Crystal  Symmetry  Case  Functional  Result
Y2SiSe  R-3m  (11-20) surface, 12.1 Å film  DFT (r2SCAN)  mean density of states in a window of roughly ±0.2 eV centred on EF 0.292 states/eV per atom
MnCoPtAl intermetallic  F4̄3m  (110) facet, 8.4 Å film  LDA (VWN)  mean density of states in a window of roughly ±0.2 eV centred on EF 0.664 states/eV per atom; highest spin moment of any atom 3.564 μ_B
YbIn₃ intermetallic  Pm3̄m  (111) facet, 13.2 Å film  HISS  mean density of states in a window of roughly ±0.2 eV centred on EF 0.468 states/eV per atom
MgIrCoAl  F-43m  (110) surface, 12.6 Å film  hybrid DFT (HSE06)  mean density of states in a window of roughly ±0.2 eV centred on EF 0.331 states/eV per atom; spin polarization P close to the Fermi level -16.16 %; highest spin moment of any atom 1.867 μ_B
Ba3Sr  Cmcm  (001) surface, 13.7 Å film  vdW-DF-cx  mean density of states in a window of roughly ±0.2 eV centred on EF 0.781 states/eV per atom
Ti5WRu4  P4/mmm  (101) surface, 9.0 Å film  DFT (r2SCAN)  mean density of states in a window of roughly ±0.2 eV centred on EF 0.575 states/eV per atom
Zr₃Mn₂Au intermetallic  P4/mmm  (110) facet, 8.9 Å film  DFT (PBEsol)  mean density of states in a window of roughly ±0.2 eV centred on EF 1.107 states/eV per atom; spin polarization P close to the Fermi level -39.28 %; highest spin moment of any atom 2.053 μ_B
Sc₄RhPd₂Ag intermetallic  R3̄m  -  DFT (r2SCAN)  mean density of states in a window of roughly ±0.2 eV centred on EF 0.558 states/eV per atom
CoPdCuSn intermetallic  P3m1  (112̄0) facet, 3.9 Å film  DFT (PBEsol)  mean density of states in a window of roughly ±0.2 eV centred on EF 1.049 states/eV per atom; spin polarization P close to the Fermi level -66.45 %; highest spin moment of any atom 1.503 μ_B
Hf₂Nb₃C₂N₃ (100) surface  C2/m  4.6 Å film  MVS  mean density of states in a window of roughly ±0.2 eV centred on EF 0.647 states/eV per atom
titanium selenide Ti₂Se₃  R3̄c  (112̄0) facet, 12.5 Å film  r2SCAN+D3(BJ)-ATM  mean density of states in a window of roughly ±0.2 eV centred on EF 0.633 states/eV per atom
hafnium zirconium niobium nitride HfZr₂NbN₄  P4/mmm  -  hybrid DFT (HSE06)  mean density of states in a window of roughly ±0.2 eV centred on EF 0.304 states/eV per atom
CrFe₂Rh intermetallic  I4/mmm  (100) facet, 3.6 Å film  hybrid DFT (HSE06)  mean density of states in a window of roughly ±0.2 eV centred on EF 0.428 states/eV per atom; spin polarization P close to the Fermi level 25.21 %; highest spin moment of any atom 3.312 μ_B
Nb₂SC MAX phase (112̄0) surface  -  6.5 Å film  DFT (r2SCAN)  mean density of states in a window of roughly ±0.2 eV centred on EF 0.619 states/eV per atom
GdCu intermetallic  -  (110)-oriented film, about 12 Å thick, with Mg for the outermost Cu  hybrid DFT (HSE06)  mean density of states in a window of roughly ±0.2 eV centred on EF 0.706 states/eV per atom; spin polarization P close to the Fermi level 24.46 %; highest spin moment of any atom 7.388 μ_B
6R-CaSi2  R-3m  (11-20) surface, 5.8 Å film  DFT (PBEsol)  mean density of states in a window of roughly ±0.2 eV centred on EF 0.458 states/eV per atom